First-principles data

Within WC, FeCoB2 (space group #31) is found to have a magnetic moment of 0.3 μB/atom.
A film, in (111) orientation, of Co (thickness ~8 Å, Pd replacing the outermost Co atoms) was studied in AM05, where its magnetic moment equals 0.9 μB/atom.
The (010) surface of Fe5CoNi2 (space group #35) (d_slab = 7.7 Å) was studied in vdW-DF-cx, where its magnetic moment equals 2.0 μB/atom.
Co4Cu3Ag (space group #187) was studied in WC, where its magnetic moment equals 0.8 μB/atom.
Ba4AlFeNb2O12 (space group #38) was studied in RPBE, where its magnetic moment equals 0.2 μB/atom.
Within r2SCAN, a film, in (110) orientation, of CoFe (thickness ~10 Å, Ag replacing the outermost Fe atoms) is found to have a magnetic moment of 1.8 μB/atom.
Within PBEsol, Co8Si2VGe (space group #6) is found to have a magnetic moment of 0.2 μB/atom.
Within PBE, SrCu2B2O6 (space group I4/mcm) (remark: not the ground state) is found to have a magnetic moment of 0.2 μB/atom.
Within vdW-DF2, RhCo (space group #194) is found to have a magnetic moment of 1.2 μB/atom.
Within PBEsol, the (010) surface of FeNi3B4 (space group #38) (d_slab = 5.7 Å) is found to have a magnetic moment of 0.1 μB/atom.
The (0001) surface of Co3Si (space group P63/mmc) (7.9 Å film) was studied in PBEsol, where its magnetic moment equals 0.9 μB/atom.
Within PBEsol, MnCrFe8B4Si2 (space group I4/m) is found to have a magnetic moment of 0.8 μB/atom.